DFT results

Compound; Symmetry; Case; Functional; Remark; Result
Mg3ZnO; Pm-3m, No. 221; -; DFT (PBEsol); -; enthalpy of formation -0.93 eV per atom
VWRhNi; Pmmm, No. 47; -; HSE12; -; average volume per atom 13.0 Å³ per atom
MgZr3C; Pm-3m; -; r²SCAN+SOC; -; calculated energy band gap 0.00 eV
TaIr2Cu; I4/mmm, No. 139; -; DFT-LDA; -; "electronic density of states near the Fermi level (within about 0.2 eV) 0.538 states/eV per atom; avg. Fermi velocity vF 5.355 10⁵ m/s"
FeIr7; Fm-3m, No. 225; at 15 GPa; DFT (PBEsol); not the ground state; average volume per atom 13.2 Å³ per atom
Si3C; C2/m; -; DFT (PBEsol); -; "unit-cell edge length a 12.74 Å; cell parameter along the b axis 3.334 Å; c-axis lattice parameter 6.084 Å; mass per unit volume 2.739 g/cc; mean NN distance 1.961 Å; lattice angle β of the conventional cell 115.4 deg"
Ta4NiIr7; C2/m, No. 12; -; r2SCAN meta-GGA; -; average volume per atom 15.0 Å³ per atom
Ru5GeSi4; P4/mmm, No. 123; -; SevenNet-l3i5 (machine-learned potential); -; average volume per atom 13.0 Å³ per atom